Calculated properties

Within PBEsol on rescaled r2SCAN geometries, a free-standing (110) slab, 0.68 nm thick, of WSi<sub>2</sub> (space group I4/mmm, #139) (slab of 3 atomic layers, ordered O adlayer (5.6 atoms/nm²) on the top surface) is found to have a N(E<sub>F</sub>) per atom of the conductor of 0.729 states/(eV atom). Within r2SCAN on PBEsol geometries, randomly placed Ti atoms on Si sites in Ti5Si3 (space group P63/mcm) (6.2 per 100 lattice sites, or 17% of the Si sites) is found to have a g(E<sub>F</sub>), electronic density of states per atom at the Fermi level of 0.74 states/(eV atom). A free-standing [110] nanowire (d = 1.95 nm) of Pt (space group Fm-3m, #225) (55 atoms per unit cell) was studied in RPBE on rescaled PBEsol geometries, where its g(E<sub>F</sub>), electronic density of states per atom at the Fermi level equals 2.12 states/(eV atom). A free-standing [111] nanowire (d = 0.64 nm) of CoAl (space group Pm-3m, #221) (14-atom Al<sub>7</sub>Co<sub>7</sub> repeat unit) was studied in RPBE on rescaled PBEsol geometries, where its g(E<sub>F</sub>), electronic density of states per atom at the Fermi level equals 0.660 states/(eV atom). Cu randomly substituted for Ru in RuAl (space group Pm-3m, #221) (6.1 defects per 100 lattice sites, i.e. 12% of the Ru sublattice) was studied in DFT (PBEsol), where its g(E<sub>F</sub>), electronic density of states per atom at the Fermi level equals 0.65 states/(eV atom). Randomly placed interstitial H atoms in TiSi2 (space group Fddd) (2.9 per 100 lattice sites) was studied in LDA on PBEsol geometries, where its g(E<sub>F</sub>), electronic density of states per atom at the Fermi level equals 0.35 states/(eV atom). H randomly substituted for N in Mo<sub>2</sub>N (space group I4<sub>1</sub>/amd, #141) (6.2 defects per 100 lattice sites, i.e. 19% of the N sublattice) was studied in r2SCAN on PBEsol geometries (remark: the perfect host distorts too; even the perfect host changes shape in PBEsol, so it may not keep this structure), where its g(E<sub>F</sub>), electronic density of states per atom at the Fermi level equals 0.50 states/(eV atom). A free-standing (111) slab, 3.07 nm thick, of Al<sub>3</sub>Sc (space group Pm-3m, #221) (slab of 13 atomic layers, ordered N adlayer (3.5 atoms/nm²) on the top surface) was studied in RPBE on rescaled r2SCAN geometries, where its N(E<sub>F</sub>) per atom of the conductor equals 0.335 states/(eV atom).